formula, space group, functional, result
N3 Ta1 Zn2, Cmc2_1, r²SCAN, density 7.78 g/cm³; E_compound − E_competing phases -107 meV/atom; cohesive energy E_c 4.90 eV atom⁻¹
Na1 Tl3, I4/mmm, r²SCAN, net magnetic moment μ 0.00 Bohr magnetons per atom